DFT results

Crystal & Case & Functional & Remark & Quadrupole coupling C_Q of ⁶⁷Zn [MHz] & Field-gradient asymmetry η \\
\hline
a-InGaZnO4 at a low density of 5.53 g/cm³ & Zn atom (bonded to 5 O; to 4 O without the defect; 3.63 Å from the defect) at interstitial H (charge -1; as H on metal; nearest metals Zn at 1.7 Å, In at 1.9 Å, Ga at 3.1 Å, Ga at 3.4 Å and Zn at 3.4 Å) & r²SCAN & such values missed their lab check; a learned potential made the glass; usually not the lowest form at this charge & -25.7 & 0.53 \\